First-principles data

HSE06 on r2SCAN geometries predicts that an O atom (bonded to 4 Zn; 3.27 Å from the defect) at an O vacancy (charge 0; the missing O was bonded to 1 In, 1 Ga and 2 Zn; nearest metals Zn at 1.8 Å, In at 1.9 Å, Zn at 1.9 Å, Ga at 2.5 Å and Zn at 3.4 Å) in amorphous phase of In-Ga-Zn-O with 1:1:2 cation stoichiometry (remark: such values missed their lab check; a learned potential made the glass) has a ¹⁷O quadrupolar coupling constant C_Q of 3.26 MHz.